* monoclinic HfO2(-111) hydroxylated to 2.3 bridged and 2.3 terminal OH groups/nm², surface O atom (bonded to Hf, and to W of the adsorbate; 0.2 Å above the adsorbate-free surface's top heavy atom) beside reacted WCl6 (split into Cl5W (on Hf and O) and Cl (on Hf)), surface coverage 0.76 nm⁻²: HSE06 ΔSCF on r²SCAN+rVV10 geometries (remark: its lab check passed, but had no case like this; other products may be lower; less sure, as electrons probably drifted into a level that the hole pulls down) O 1s core-level binding energy (CLBE, from the surface's pre-adsorption vacuum level, aligned to one measured peak) 536.70 eV, O 1s binding energy shift relative to the substrate peak 1.50 eV
* (0001)-oriented hexagonal La2O3 with a hydroxylated surface carrying 10.0 OH sites per nm², surface O atom (bonded to H and 2 La; donating an H bond to O; 0.1 Å above the adsorbate-free surface's top heavy atom) beside the adsorbed product of the step O-Zr(NEtMe)3* + H2O → O-Zr(NEtMe)2(OH)* + HNEtMe (earlier: Zr(NEtMe)4 binds at O-H and loses NEtMe as HNEtMe), surface coverage 0.83 nm⁻²: HSE06 ΔSCF on r²SCAN+rVV10 geometries (remark: its lab check passed, but had no case like this; one of several forms of this termination; the surface is metastable, as it has a lower form; the product may have lower forms; a little less sure, as it converged slowly) O 1s core-level binding energy (CLBE, from the surface's pre-adsorption vacuum level, aligned to one measured peak) 533.43 eV
* bare RuAl(110), O atom (bonded to C; O-C 1.18 Å; one of 2 alike) of intact adsorbed dicobalt hexacarbonyl tert-butylacetylene, coverage 1.00 per nm²: PBEsol ΔSCF on r²SCAN+rVV10 geometries (remark: its lab check passed, but had no case like this; partly dissociated, with a bond stretched by over 18%; at best metastable, as a reacted form is lower) O 1s BE (vs. EF, one-point calibration to experiment) 530.91 eV
* HfO2 (amorphous) contacted on both sides by Ti3AlC(001), O atom (bonded to 1 Ti at 2.01 Å and 2 Hf at 2.02 to 2.16 Å; 2.8 Å from the defect's centre; 2.2 Å into the amorphous HfO2 from the electrode's outer plane) at C on O's site (0.4 Å outside the electrode's outer plane) in a stack: LAK ΔSCF on r²SCAN geometries (remark: atoms' shifts narrowly missed their lab check; one small model of the interface; includes a wider rearrangement of the stack; atoms move off their sites; the stack's own moments are left out; the oxide's binding energies are probably too high) O 1s core-electron binding energy (CEBE) from the Fermi level, with one-line calibration to experiment 530.80 eV
* hydroxyl-covered (0001) face of alpha-Al2O3 bearing 15.3 bridged OH groups per square nanometre, O atom (bonded to W; accepting an H bond from O) of intact adsorbed WOCl4, surface coverage 0.73 nm⁻²: HSE06 ΔSCF on r²SCAN+rVV10 geometries (remark: its lab check passed, but had no case like this; a bond of the surface opens; less sure, as electrons probably drifted into a level that the hole pulls down) O 1s core-level binding energy (CLBE, from the surface's pre-adsorption vacuum level, aligned to one measured peak) 535.78 eV, O 1s binding energy shift relative to the substrate peak 1.63 eV
* hydroxylated (-111) surface of monoclinic ZrO2 with 4.5 bridging OH groups per nm², surface O atom (bonded to H and Zr; accepting an H bond from O; 0.4 Å above the adsorbate-free surface's top heavy atom) beside intact adsorbed SiH(NMe2)3, surface coverage 0.75 nm⁻²: HSE06 ΔSCF on r²SCAN+rVV10 geometries (remark: its lab check passed, but had no case like this; a bond of the surface opens) O 1s core-level binding energy (CLBE, from the surface's pre-adsorption vacuum level, aligned to one measured peak) 535.33 eV, O 1s binding energy shift relative to the substrate peak 0.70 eV
* hydroxylated (001) surface of anatase TiO2 with 4.7 terminal OH groups per nm², surface O atom (bonded to Ti; accepting an H bond from N, accepting an H bond from O; 0.3 Å below the adsorbate-free surface's top heavy atom) beside reacted Zr(NMe2)4 (turned into C8H26N4Zr (with H2 from the slab, on O)), surface coverage 0.78 nm⁻²: r²SCAN ΔSCF on r²SCAN+rVV10 geometries (remark: its lab check passed, but had no case like this; the real surface's full reconstruction is left out; other products may be lower) O 1s core-level binding energy (CLBE, from the surface's pre-adsorption vacuum level, aligned to one measured peak) 535.02 eV, O 1s binding energy shift relative to the substrate peak -0.63 eV, O 1s core-level shift excluding final-state screening, relative to the same line of the substrate -0.96 eV, O 1s XPS shift due to final-state effects, measured from the substrate's own peak 0.33 eV
* bare β-Ga2O3(010), surface O atom (bonded to Ga, and to Ta of the adsorbate; 1.0 Å above the adsorbate-free surface's top heavy atom) beside reacted TaCl5 (split into Cl4Ta (on Ga and O) and Cl (on Ga)), coverage 0.73 per nm²: HSE06 ΔSCF on r²SCAN+rVV10 geometries (remark: its lab check passed, but had no case like this; the surface is metastable, as it has a lower form; other products may be lower) O 1s core-level binding energy (CLBE, from the surface's pre-adsorption vacuum level, aligned to one measured peak) 537.25 eV, O 1s binding energy shift relative to the substrate peak 0.96 eV